Computed values

crystal & symmetry & method & result \\
\hline
monoclinic Mg3Ag2Au2 & C2/m & r²SCAN & states at the Fermi level per eV per atom of its element (Ag 4d) 0.029; states at the Fermi level per eV per atom of its element (Au 5d) 0.047 \\
Co3In2S2 & R-3m & r²SCAN & largest spin moment within a sphere 0.96 μB \\